Calculated properties

MgSc$_{2}$Rh intermetallic (P4/mmm), at the lattice parameters of MgSc$_{2}$Co | LDA (remark: doubtful) | Fermi velocity averaged over the Fermi surface: 2.882 10⁵ m/s
Ti3Sn (Pm-3m) | HSE12s (remark: doubtful) | Fermi velocity averaged over the Fermi surface: 2.255 10⁵ m/s